Simulation summary

compound  symmetry  system  theory  remark  result
HfO2  Pca21  N on O's site next to Ti on Hf's site, in its lowest form at each charge  DFT-HSE06  not checked against measurements  P_min (q = -1, EF at VBM), lowest principal value of the elastic dipole tensor Pij (P > 0 for expansion) -4.0 eV; intermediate principal value of the force dipole tensor (elastic dipole, positive for dilation of the crystal) in the -1 charge state, EF at the valence band top -2.9 eV; elastic dipole tensor, max. principal value (q = -1, EF at VBM, > 0 for expansion) 2.0 eV
β-silicon nitride  P63/m, hexagonal  Ti(i) defect, most stable geometry for each charge state  DFT-HSE06  the supercell may bias an open shell's anisotropy; not checked against measurements  P_min (q = +1, EF at VBM), lowest principal value of the elastic dipole tensor Pij (P > 0 for expansion) 4.2 eV; intermediate principal value of the force dipole tensor (elastic dipole, positive for dilation of the crystal) in the +1 charge state, EF at the valence band top 4.5 eV; elastic dipole tensor, max. principal value (q = +1, EF at VBM, > 0 for expansion) 4.5 eV
monoclinic zirconia  -  Nb(Zr)–v(Zr) pair, in the lowest-energy configuration along its migration path  DFT-PBEsol  a rival form or path lies close; not checked against measurements  P_min (q = -3, EF at VBM), lowest principal value of the elastic dipole tensor Pij (P > 0 for expansion) -0.8 eV; intermediate principal value of the force dipole tensor (elastic dipole, positive for dilation of the crystal) in the -3 charge state, EF at the valence band top 0.1 eV; elastic dipole tensor, max. principal value (q = -3, EF at VBM, > 0 for expansion) 13.8 eV
disilicon dinitride oxide (Si2N2O)  Cmc21, orthorhombic  C(N) defect, most stable geometry for each charge state  DFT-HSE06  the supercell may bias an open shell's anisotropy; not checked against measurements  lowest eigenvalue of the elastic dipole tensor in charge state 0 (positive for lattice expansion) 2.5 eV; intermediate eigenvalue of the elastic dipole tensor in charge state 0 (positive for lattice expansion) 5.0 eV; largest principal value of the elastic dipole tensor in charge state 0 (positive for lattice expansion) 6.6 eV
α-Ti  P63/mmc  Mg on Ti's site next to a vacancy of Ti, in the lowest form on its migration path  DFT-r2SCAN  a rival form or path lies close; the same calculation in PBEsol missed its lab check  lowest principal elastic dipole moment (positive sign: defect expands the lattice) -3.3 eV; intermediate eigenvalue of the elastic dipole tensor (positive for lattice expansion) -1.3 eV; elastic dipole tensor, max. principal value (> 0 for expansion) -1.1 eV
hafnon (hafnium silicate)  -  Al(i) defect, in the lowest-energy configuration along its migration path  DFT-r2SCAN  not checked against measurements  P_min (q = +3, EF at VBM), lowest principal value of the elastic dipole tensor Pij (P > 0 for expansion) 7.3 eV; intermediate principal value of the force dipole tensor (elastic dipole, positive for dilation of the crystal) in the +3 charge state, EF at the valence band top 11.0 eV; elastic dipole tensor, max. principal value (q = +3, EF at VBM, > 0 for expansion) 19.8 eV
zinc-blende InP  F-43m  B on In's site next to interstitial H, in its lowest form at each charge  DFT-r2SCAN  -  P_min (q = -1, EF at VBM), lowest principal value of the elastic dipole tensor Pij (P > 0 for expansion) -14.2 eV; intermediate principal value of the force dipole tensor (elastic dipole, positive for dilation of the crystal) in the -1 charge state, EF at the valence band top -14.2 eV; elastic dipole tensor, max. principal value (q = -1, EF at VBM, > 0 for expansion) -3.7 eV
4H-silicon carbide  -  Mn(Si) defect, most stable geometry for each charge state  DFT-r2SCAN  not checked against measurements  P_min (q = +1, EF at VBM), lowest principal value of the elastic dipole tensor Pij (P > 0 for expansion) -1.3 eV; intermediate principal value of the force dipole tensor (elastic dipole, positive for dilation of the crystal) in the +1 charge state, EF at the valence band top 3.1 eV; elastic dipole tensor, max. principal value (q = +1, EF at VBM, > 0 for expansion) 3.1 eV